DFT results

TaCu3 in Pmmn by HSE06 (remark: doubtful: it includes the strain energy of another functional's geometry) → formation enthalpy 0.18 eV per atom
Ho2CN2O2 in P-3m1, at 10 GPa by CAM-B3LYP → largest on-site spin moment 3.928 μ_B